- InGaZnO4 in a low-density amorphous state at 5.24 g/cm³, O atom (bonded to 2 Ga and 1 Zn; to 2 Ga and 2 Zn without the defect; 2.44 Å from the defect) at an O vacancy holding two H (charge +2; as one H on metal and a hydroxyl; the missing O was bonded to 2 Ga and 1 Zn; nearest metals Ga at 1.7 Å, Ga at 1.9 Å, In at 4.0 Å, Ga at 4.0 Å and Zn at 4.2 Å): r²SCAN (remark: not checked against measurements; a learned potential made the glass; without the cell's charged background, about 0.2 eV higher per unit of positive charge; with the core hole its sign may differ) O 1s binding energy shift in the initial-state approximation, relative to the O mean in the pristine film 0.45 eV, initial-state O 1s core-level shift (CLS) from the same atom's binding energy in the pristine structure 0.10 eV
- amorphous In-Zn mixed oxide with a molar In-to-Zn ratio of 1:5, O atom (bonded to 1 In and 3 Zn; 3.99 Å from the defect) at interstitial H (charge -1; as a hydroxyl; nearest metals Zn at 2.4 Å, Zn at 2.5 Å, Zn at 2.5 Å, Zn at 2.6 Å and Zn at 2.7 Å): r²SCAN (remark: not checked against measurements; a learned potential made the glass; metals trap two of the electrons, and in HSE06 such forms are almost never as stable as charge +1; includes a lasting rearrangement of the glass; without the cell's charged background, about 0.2 eV higher per unit of positive charge; with the core hole its sign may differ) O 1s binding energy shift in the initial-state approximation, relative to the O mean in the pristine film 0.13 eV, initial-state O 1s core-level shift (CLS) from the same atom's binding energy in the pristine structure 0.41 eV
- amorphous 3:2:1 indium-gallium-zinc oxide, O atom (bonded to 1 In, 1 Ga and 1 Zn; 3.21 Å from the defect) at an O vacancy holding one H (charge -1; as H on metal; the missing O was bonded to 2 In and 1 Zn; nearest metals In at 2.0 Å, Zn at 2.3 Å, In at 2.5 Å, Ga at 2.8 Å and Ga at 3.4 Å): r²SCAN (remark: not checked against measurements; a learned potential made the glass; it may ionize in a larger cell; metals trap two of the electrons, and in HSE06 such forms are almost never as stable as charge +1; without the cell's charged background, about 0.2 eV higher per unit of positive charge; with the core hole its sign may differ) O 1s binding energy shift in the initial-state approximation, relative to the O mean in the pristine film -0.20 eV, initial-state O 1s core-level shift (CLS) from the same atom's binding energy in the pristine structure 0.21 eV
- amorphous In-Ga oxide (In:Ga = 1:5), O atom (bonded to 3 Ga; 3.16 Å from the defect) at interstitial H (charge +1; as a hydroxyl; nearest metals Ga at 2.3 Å, Ga at 2.4 Å, Ga at 2.5 Å, Ga at 2.8 Å and Ga at 3.4 Å): r²SCAN (remark: not checked against measurements; a learned potential made the glass; includes a lasting rearrangement of the glass; without the cell's charged background, about 0.2 eV higher per unit of positive charge; with the core hole its sign may differ) O 1s binding energy shift in the initial-state approximation, relative to the O mean in the pristine film -0.19 eV, initial-state O 1s core-level shift (CLS) from the same atom's binding energy in the pristine structure 0.13 eV
- amorphous In-Ga-Zn oxide (In:Ga:Zn = 5:1:3), O atom (bonded to 3 In and 1 Ga; 2.84 Å from the defect) at an O vacancy (charge +2; the missing O was bonded to 1 In, 1 Ga and 2 Zn; nearest metals Zn at 2.0 Å, Zn at 2.3 Å, In at 2.6 Å, Ga at 2.9 Å and Ga at 3.2 Å): r²SCAN (remark: not checked against measurements; a learned potential made the glass; includes a lasting rearrangement of the glass; without the cell's charged background, about 0.2 eV higher per unit of positive charge; with the core hole its sign may differ) O 1s binding energy shift in the initial-state approximation, relative to the O mean in the pristine film -0.09 eV, initial-state O 1s core-level shift (CLS) from the same atom's binding energy in the pristine structure -0.50 eV
- amorphous 1:1:4 indium-gallium-zinc oxide, O atom (bonded to 1 Ga and 3 Zn; 3.03 Å from the defect) at interstitial H (charge +1; as a hydroxyl; nearest metals Zn at 2.4 Å, Ga at 2.5 Å, Zn at 2.7 Å, Zn at 2.7 Å and Zn at 2.7 Å): r²SCAN (remark: not checked against measurements; a learned potential made the glass; includes a lasting rearrangement of the glass; without the cell's charged background, about 0.2 eV higher per unit of positive charge; with the core hole its sign may differ) O 1s binding energy shift in the initial-state approximation, relative to the O mean in the pristine film 0.52 eV, initial-state O 1s core-level shift (CLS) from the same atom's binding energy in the pristine structure -0.12 eV
- amorphous 1:1:2 indium-gallium-zinc oxide, O atom (bonded to 3 In and 1 Zn; 3.81 Å from the defect) at an O vacancy (charge 0; the missing O was bonded to 1 In, 1 Ga and 1 Zn; nearest metals Ga at 1.4 Å, In at 1.8 Å, Zn at 2.4 Å, Zn at 3.2 Å and Zn at 3.3 Å): r²SCAN (remark: not checked against measurements; a learned potential made the glass; with the core hole its sign may differ) O 1s binding energy shift in the initial-state approximation, relative to the O mean in the pristine film -0.10 eV, initial-state O 1s core-level shift (CLS) from the same atom's binding energy in the pristine structure 0.09 eV
- amorphous 4:1:1 indium-gallium-zinc oxide, O atom (bonded to 2 In and 1 Ga; to 2 In, 1 Ga and 1 Zn without the defect; 2.49 Å from the defect) at an O vacancy (charge +2; the missing O was bonded to 3 In and 1 Ga; nearest metals Ga at 1.6 Å, In at 2.1 Å, In at 2.5 Å, In at 2.8 Å and In at 3.3 Å): r²SCAN (remark: not checked against measurements; a learned potential made the glass; without the cell's charged background, about 0.2 eV higher per unit of positive charge; with the core hole its sign may differ) O 1s binding energy shift in the initial-state approximation, relative to the O mean in the pristine film -0.33 eV, initial-state O 1s core-level shift (CLS) from the same atom's binding energy in the pristine structure -0.22 eV